First-principles data

Crystal & Space group & System & Functional & Result \\
\hline
Sr5Pd2In & I4/mcm & (110) surface, ending in half a plane of Sr4Pd2 over Pd & r²SCAN & surface relaxation Δz of the outer Sr atoms (relative to the slab center, outward positive) -0.24 Å; surface relaxation Δz of the outer Pd atoms (relative to the slab center, outward positive) -0.41 Å \\
SbP2O6(111) slab & Cmcm & terminated by a half-occupied layer of O, with PO beneath & r²SCAN & surface relaxation Δz of the outer O atoms (relative to the slab center, outward positive) -1.27 Å \\